## 6H-silicon carbide, [11-20]–[0001] shear strain: +5.4%
SevenNet-l3i5 (machine-learned potential) results
total energy per atom referenced to zero strain: 10.22 meV atom⁻¹
shear component of the stress tensor: 5.790 GPa

## In2SSe2 (space group P-3m1), -1% biaxial strain in the (0001) plane
DFT-LDA results
total energy per atom referenced to zero strain: 1.597 meV atom⁻¹
average in-plane stress (tensile positive): -1.076 GPa

## WSSe (space group P-3m1), -2.4% uniaxial strain along [1-100]
PBE+D3(BJ) results
total energy per atom referenced to zero strain: 7.844 meV atom⁻¹
uniaxial stress (tension positive): -5.588 GPa

## Mo$_{3}$IrCuAl$_{3}$ (space group P3m1, no. 156), biaxially strained by -2% in the (0001) plane
PET-MAD-S 1.6 (machine-learned potential) results
total energy per atom referenced to zero strain: 12.87 meV atom⁻¹
average in-plane stress (tensile positive): -6.774 GPa

## wurtzite cadmium(II) sulfide, uniaxially strained by +2% along [11-20]
PBE+D3(BJ) results
total energy per atom referenced to zero strain: 1.357 meV atom⁻¹
uniaxial stress (tension positive): 0.862 GPa

## Ti$_{2}$N$_{2}$O (space group Cmc2$_{1}$, no. 36), uniaxially strained by -1% along [100]
GGA-PBE results
total energy per atom referenced to zero strain: 0.558 meV atom⁻¹
uniaxial stress (tension positive): -1.053 GPa

## InAlO$_{3}$ (space group R3m, no. 160), biaxially strained by -3% in the (11-20) plane
MACE-MPA-0 (machine-learned potential) results
total energy per atom referenced to zero strain: 17.77 meV atom⁻¹
average in-plane stress (tensile positive): -8.367 GPa

## Hf$_{2}$ZrS$_{6}$ (space group C2/m, no. 12), biaxially strained by -1% in the (001) plane
PET-OMAD-S+D3(BJ) (machine-learned potential) results
total energy per atom referenced to zero strain: 2.108 meV atom⁻¹
average in-plane stress (tensile positive): -1.675 GPa

## rhombohedral Sb (space group R-3m), -3% biaxial strain in the (10-10) plane, other dimensions held
vdW-DF-C09 results
total energy per atom referenced to zero strain: 19.75 meV atom⁻¹
average in-plane stress (tensile positive): -3.593 GPa

## SrAl4O7 (space group C2/c), -2.4% uniaxial strain along [100]
rigid-ion Morse (force field) results
total energy per atom referenced to zero strain: 2.604 meV atom⁻¹
uniaxial stress (tension positive): -2.832 GPa

## BeBr2 (space group Ibam), -1.5% uniaxial strain along [001]
PBE+D3(BJ) results
total energy per atom referenced to zero strain: 0.956 meV atom⁻¹
uniaxial stress (tension positive): -0.707 GPa

## PtCu (space group P4mm, no. 99), uniaxially strained by -1.5% along [100]
PET-OMAD-S (machine-learned potential) results
total energy per atom referenced to zero strain: 2.081 meV atom⁻¹
uniaxial stress (tension positive): -3.515 GPa